Calculated properties

Within SevenNet-0 (machine-learned potential), Ta2Nb2V2AsP5 (#8) is found to have a formation energy of -0.8 eV per atom. TaNiB (#63) was studied in optB88-vdW, where its formation energy equals -0.6 eV per atom. Cu2VTe4 (#111) was studied in PET-MAD-S 1.6 (machine-learned potential) (remark: doubtful: it includes the strain energy of another functional's geometry), where its formation energy equals -0.2 eV per atom. Within DFT (LDA), TaNb2Co6Cu3 (Immm) (remark: doubtful: it includes the strain energy of another functional's geometry) is found to have a formation energy of -0.1 eV per atom.